First-principles data

PET-OMAD-S (machine-learned potential) predicts that Hg₃AsCl₃ (Pm) has a softest optical mode frequency at q = 0 (negative if unstable) of 15.46 cm^-1. PET-OMat-S (machine-learned potential) gives NbNi₃Si₂ (C2/m) a softest optical mode frequency at q = 0 (negative if unstable) of 66.09 cm^-1. DFT-PBEsol predicts that barium hexafluoroplumbate(IV) (R-3) has a softest optical mode frequency at q = 0 (negative if unstable) of 85.25 cm^-1. r²SCAN+D3(BJ) gives C4H8N10S8 (P-1) a softest optical mode frequency at q = 0 (negative if unstable) of 40.05 cm^-1. MACE-MPA-0 (machine-learned potential) predicts that K₂InBiBr₆ (R3) has a softest optical mode frequency at q = 0 (negative if unstable) of 35.33 cm^-1. PET-OMAD-S (machine-learned potential) predicts that Ta5C3P2 (R-3m) has a softest optical mode frequency at q = 0 (negative if unstable) of 76.92 cm^-1. DFT-PBEsol predicts that Al₃PAs₂ (I-4m2) has a softest optical mode frequency at q = 0 (negative if unstable) of 88.22 cm^-1, a mean electronic dielectric constant ε_∞ of 9.150 and a directionally averaged long-wavelength refractive index of 3.025. DFT-PBEsol gives Zn₂Pd₃Pt₃ (Pmmm) a softest optical mode frequency at q = 0 (negative if unstable) of 80.46 cm^-1. MEAM (force field) predicts that MnFe₃Co₃ (Fmm2) has a softest optical mode frequency at q = 0 (negative if unstable) of 29.35 cm^-1. SevenNet-l3i5 (machine-learned potential) predicts that VNi2Ga (P21/m) has a softest optical mode frequency at q = 0 (negative if unstable) of 104.5 cm^-1. SevenNet-l3i5 (machine-learned potential) gives RuIrCo₄ (C2/m) a softest optical mode frequency at q = 0 (negative if unstable) of -101.6 cm^-1. DFT-PBEsol gives ordered In₀.₅Ga₀.₅P₀.₂₅Sb₀.₇₅ (P-4m2) a softest optical mode frequency at q = 0 (negative if unstable) of 39.79 cm^-1. PET-OMat-S (machine-learned potential) predicts that HfTi₂Cu (P4/mmm) has a softest optical mode frequency at q = 0 (negative if unstable) of 107.9 cm^-1. DFT-r2SCAN gives Gd₃Si₂ (P4/mbm) a softest optical mode frequency at q = 0 (negative if unstable) of 73.98 cm^-1. MACE-MPA-0 (machine-learned potential) gives CsK₂AsO₄ (I-42m) a softest optical mode frequency at q = 0 (negative if unstable) of 41.43 cm^-1. PET-OMat-S (machine-learned potential) gives Co₃Zn₂Ga (P-3m1) a softest optical mode frequency at q = 0 (negative if unstable) of 133.4 cm^-1. MACE-MPA-0 (machine-learned potential) predicts that Hf₄O (Pm-3m) has a softest optical mode frequency at q = 0 (negative if unstable) of 79.93 cm^-1. PET-OMat-S (machine-learned potential) predicts that Zr₄Fe₂IrRh (P4/mmm) has a softest optical mode frequency at q = 0 (negative if unstable) of 102.8 cm^-1. DFT-PBEsol gives Ta2CrCu (P4/mmm) a softest optical mode frequency at q = 0 (negative if unstable) of 95.30 cm^-1. DFT-PBEsol gives Sr₆IrO (P-31m) a softest optical mode frequency at q = 0 (negative if unstable) of 42.12 cm^-1. MACE-MPA-0 (machine-learned potential) gives MnNi₂Co₃ (C2/m) a softest optical mode frequency at q = 0 (negative if unstable) of 137.4 cm^-1. DFT-PBEsol predicts that Ta3Ti4 (I4/mmm) has a softest optical mode frequency at q = 0 (negative if unstable) of 54.08 cm^-1. MACE-MPA-0 (machine-learned potential) predicts that FeCo3Pd3 (Imm2) has a softest optical mode frequency at q = 0 (negative if unstable) of 63.56 cm^-1. MACE-MPA-0 (machine-learned potential) predicts that TaAg5Zn4 (P4/mmm) has a softest optical mode frequency at q = 0 (negative if unstable) of 31.82 cm^-1.